Compound & Symmetry & System & Method & Remark & E_f [eV] \\
\hline
ScInAlN3 & P3m1 & neutral vacancy on the N sublattice (V_N) (next to 3 In and 3 Sc), 24-atom cell, from the pure elements & revPBE & doubtful: it includes the strain energy of another functional's geometry & 2.3 \\